Computed values

Crystal	Space group	System	Method	Remark	Result
h-BN	P63/mmc	vacancy of B next to a vacancy of N, at the measured lattice, charge -1, spin 1/2, about C2v symmetry, nucleus: N with 3 B at 1.44 to 1.50 Å, 2.48 Å from the atom with the most spin, mean of 2 alike	PBEsol on HSE06 geometries	-	isotropic ¹⁴N hfcc 8.88 MHz; ¹⁴N dipolar HFCC A_dip (A∥ = A_iso + 2A_dip) 1.35 MHz; C_Q(¹⁴N) 0.22 MHz; spin-up minus spin-down electron count in the atom's Voronoi cell 0.022 electrons
few-layer MoSe₂ (N = 3) with an AbA-BcB-CaC stacking pattern	-	sites lettered from the bottom, anions in capitals, in an applied vertical field D/ε0, positive upward, atoms held fixed, steps are vacuum above minus below, without the applied field's own drop	rev-vdW-DF2	not checked against measurements	electrostatic potential step Δφ at -2 V/nm -3529.3 mV; electrostatic potential step Δφ at -1 V/nm -1818.7 mV; electrostatic potential step Δφ at -0.4 V/nm -792.8 mV; electrostatic potential step Δφ at 0 V/nm -108.9 mV; electrostatic potential step Δφ at 0.4 V/nm 575.1 mV; electrostatic potential step Δφ at 1 V/nm 1600.8 mV
Si₃N₄(0001) (β phase, NH₂: 6.0 nm⁻², NH: 6.0 nm⁻²)	-	Al atom (in C3H9AlNO; bonded to O and N, and to 3 N of the surface) of the adsorbed product of the step N-AlMe(OiPr)* + NH3 → N-Al(NH2)(OiPr)* + CH4 (earlier: AlMe2(OiPr) monomer binds at N-H and loses Me as CH4), coverage 0.67 per nm²	HSE06 ΔSCF on r²SCAN+rVV10 geometries	not checked against measurements; the product may have lower forms	E_B(Al 2p3/2) − E_B(Al 2p3/2 of gaseous AlMe2(OiPr), site bonded to O and 2 C) -2.02 eV
Ta(NH)F4 adsorbed on N-terminated ε-TaN(10-11)	-	-	RPBE//rev-vdW-DF2	the same calculation in rev-vdW-DF2 missed its lab check; some starts fell apart, so it may be short-lived	ΔE_f [Ta(s), HF(g), NH₃(g), H₂(g) reference] -6.96 eV
bare TiN(100) surface	-	bis(cyclopentadienyl)dimethylhafnium adsorbed, 1.16 nm² cell	r²SCAN+rVV10	not checked against measurements	E_ads of the molecule (negative = bound) -1.00 eV
am-SiO₂ with a surface OH concentration of 4.1 per nm²	-	C atom (in a molecule with no bond to the surface; bonded to 3 H and C; one of 2 alike) of intact adsorbed iPrOH, coverage 0.69 per nm²	HSE06 ΔSCF on r²SCAN+rVV10 geometries	its lab check passed, but had no case like this; one small patch, and a learned potential made the glass; the surface is metastable, as it has a lower form	C 1s binding energy (referenced to the vacuum level of the adsorbate-free surface, calibrated to one measured line) 290.13 eV
anatase TiO₂	-	Ir_Ti defect	r2SCAN	the spin is unsure	unpaired-electron count n_unp at a net charge of +5 0.0; unpaired-electron count n_unp at a net charge of +4 1; unpaired-electron count n_unp at a net charge of +3 2; unpaired-electron count n_unp at a net charge of +2 3; unpaired-electron count n_unp at a net charge of +1 2; unpaired-electron count n_unp at a net charge of 0 1
β-ZrF4(100)	-	reaction Zr* + 4 F* + 2 HNMe2(g) → Zr vacancy + ZrF2(NMe2)2(g) + 2 HF(g) at a top Zr atom (originally bonded to 6 F), 1.54 nm² cell	rev-vdW-DF2//r²SCAN+rVV10	r2SCAN+rVV10 missed its lab check on which materials etch	overall reaction energy per atom removed 4.79 eV
tetragonal NiLaBN	P4/nmm, No. 129	r2SCAN structure	PBEsol	-	average carrier speed at the Fermi level 5.20 ×10⁵ m/s
orthorhombic In₂NiY	Cmcm, No. 63	r2SCAN structure, axes a < c < b	HSE06 + Boltzmann transport with a constant mean free path	not checked against measurements	transverse orbital magnetoresistance Δρ/ρ at Bλ = 100 T nm (averaged over three axes) 1.9 %; transverse orbital magnetoresistance Δρ/ρ at Bλ = 1000 T nm (averaged over three axes) 30 %; longitudinal Lorentz-force magnetoresistance Δρ/ρ_0 (three-axis mean, B × mean free path = 100 T nm) 0.54 %; longitudinal Lorentz-force magnetoresistance Δρ/ρ_0 (three-axis mean, B × mean free path = 1000 T nm) 10 %
Si–Si bond oxidation by H₂O₂ in water (Si(SiH₃)(SnH₃)(OH)-SiH₃ cluster model of SiGeSn)	-	3 further explicit waters, etchant at 1 mol/L, one-step oxidation	ωB97M-V/SMD//B3LYP-D4	this method missed its lab check	electronic complexation energy (reactant complex minus separated reactants) -38.2 kJ mol⁻¹; electronic energy change from the isolated reactants to the product complex -561.6 kJ mol⁻¹
Al(CH3CH(CH2)CH3)(Me-amd) adsorbed on Al/Sc-terminated Al3Sc(111)	-	Me-amd: N,N'-dimethylacetamidinate	rev-vdW-DF2	-	shortest aluminum-aluminum bond from adsorbate to surface 2.75 Å; nearest surface Sc distance from adsorbate Al 3.02 Å; nearest surface Sc distance from adsorbate N 2.46 Å; longest intra-adsorbate Al-C bond length 2.42 Å; longest C-C bond length in the adsorbate 1.53 Å; longest intra-adsorbate Al-N bond length 2.00 Å
amorphous indium gallium zinc oxide with an atomic ratio of In:Ga:Zn = 3:1:1	-	O atom (bonded to 2 In and 2 Zn; to 1 In and 2 Zn without the defect; 3.28 Å from the defect) at an O vacancy (charge +2; the missing O was bonded to 4 In; nearest metals In at 2.3 Å, In at 2.4 Å, In at 2.5 Å, In at 2.6 Å and In at 3.6 Å)	LAK on r²SCAN geometries	such values missed their lab check; a learned potential made the glass; the sign means little, as η is near 1	¹⁷O C_Q 2.73 MHz
tetragonal MoSi₂	I4/mmm, No. 139	C11b structure, in tension along [111], other stresses relaxed	RPBE	-	true stress at 1% tensile strain 4.33 GPa; true stress at 2.5% tensile strain 10.3 GPa; true stress at 5% tensile strain 18.5 GPa; true stress at 7.5% tensile strain 24.8 GPa; true stress at 10% tensile strain 29.6 GPa
fcc Cu(111) / bcc Mo(110) junction	-	the lowest in energy of 3 small samples, listed from the bottom up, matched at 10:8 surface cells, strained by up to 0.9%, each crystal's close-packed rows turned from the last one's by 6°, with about 25% of the atoms exchanged at random between the two interfacial planes	r2SCAN	the mixing is imposed, and needn't be stable	electrons lost per unit area by the lower Cu (Bader analysis, negative if gained) -3.5 e/nm²; net sheet charge density of the upper Mo (Bader partitioning) 3.5 e/nm²
hydrolytic Si–Ge cleavage facilitated by aqueous ethylenediamine in a SiH₂(GeH₃)-GeH₃ cluster representing SiGe	-	3 further explicit waters, etchant at 1 mol/L, associative path	ωB97M-V/SMD//B3LYP-D4	this method missed its lab check; no saddle was found, so a constrained structure stands in for it	second-step (Si–Ge bond scission) transition-state electronic energy relative to the reactants at infinite separation -1.4 kJ mol⁻¹
amorphous indium gallium zinc oxide with an atomic ratio of In:Ga:Zn = 2:2:1	-	Ga atom (bonded to 4 O; 3.17 Å from the defect) at interstitial H (charge -1; as H on metal; nearest metals Ga at 1.7 Å, Zn at 1.8 Å, Zn at 2.7 Å, Ga at 3.0 Å and Ga at 3.1 Å)	HSE06 on r²SCAN geometries	such values missed their lab check; a learned potential made the glass; usually not the lowest form at this charge	gallium-71 quadrupolar coupling C_Q -15.6 MHz
amorphous indium gallium zinc oxide with an atomic ratio of In:Ga:Zn = 1:3:2	-	O atom (bonded to 1 In and 3 Zn at 1.93 to 2.14 Å), defect-free, quenched sample 3	r²SCAN with semicore states	such values missed their lab check; a learned potential made the glass	¹⁷O C_Q -3.06 MHz
bare W(110) slab	-	reaction HfCpCl3 → C5H4Cl3Hf* + H* (by C-H scission; HfCpCl3 = trichloro(cyclopentadienyl)hafnium) at a full inhibitor layer of aniline (bound by aniline → C6H6N* + ½ H2; 2.0 per nm²), 1.48 nm² cell, gas at 10 Pa	transition-state theory on r²SCAN+rVV10	not checked against measurements; with estimated vibrations	Arrhenius activation energy of the reaction from the adsorbed state at 250 °C 0.36 eV; log10 of the pre-exponential factor for the reaction from the adsorbed state in s⁻¹ at 250 °C 13.1; log10 k_fwd (k_fwd in s⁻¹, adsorbed reactant) at 250 °C 9.6; base-10 logarithm of the reverse rate coefficient in s⁻¹ at 250 °C 9.3; log10 of the reactive sticking coefficient at 250 °C -0.1
nitrogen incorporated in place of oxygen in an amorphous Ga-Zn-O network (Ga-to-Zn ratio of 2 to 1)	-	at an O site originally bonded to Ga at 1.83 Å, Ga at 1.94 Å, Zn at 2.09 Å	DD-PBE0	a learned potential made the glass; not checked against measurements, and a related check on crystals missed; one site in one model; includes a lasting rearrangement of the glass	(+1/-1) CTL below the CBM 2.17 eV; (+1/-1) CTL above the VBM 2.49 eV
N_O in amorphous In-Ga-Zn-O (In:Ga:Zn = 1:1:4)	-	at an O site originally bonded to Ga at 1.83 Å, Zn at 1.98 Å, In at 2.05 Å, Fermi level at the conduction band minimum, against ½N2 and ½O2	r2SCAN	a learned potential made the glass; not checked against measurements, and a related check on crystals missed; one site in one model	formation energy in charge state +1 5.23 eV; formation energy in charge state -1 4.55 eV
*CH₃C(C)CHC(CH₃)CHO + *O → *CH₃C(C)CHC(CH₃)CO + *OH on Ru(0001)	-	-	harmonic transition-state theory on rev-vdW-DF2	this method missed its lab check on barriers; a lower path, on which other bonds change too, may exist	log10 of the forward reaction rate per site in s⁻¹ at unit coverages and 200 °C -1.5; log10 of the forward reaction rate per site in s⁻¹ at unit coverages and 300 °C 1.1; log10 of the forward reaction rate per site in s⁻¹ at unit coverages and 400 °C 2.9; log10 k_b (s⁻¹ per site, unit coverages) at 300 °C 0.8
H₂O/Mo(111)	-	-	RPBE//rev-vdW-DF2	the same calculation in rev-vdW-DF2 missed its lab check on binding energies	adsorption Gibbs free energy ΔG_ads(T, p) at T = 200 °C and p = 10 Pa, harmonic approximation 0.65 eV; adsorption Gibbs free energy ΔG_ads(T, p) at T = 300 °C and p = 10 Pa, harmonic approximation 0.86 eV; adsorption Gibbs free energy ΔG_ads(T, p) at T = 400 °C and p = 10 Pa, harmonic approximation 1.07 eV
rock salt AlN with Sc on 29.2% of the cation sites	-	stress-free, one quasi-random Al34Sc14N48 cell	PBEsol	the same calculation in r2SCAN+rVV10 missed its lab check	energy difference from the wurtzite phase, E − E_wurtzite 47.9 meV per formula unit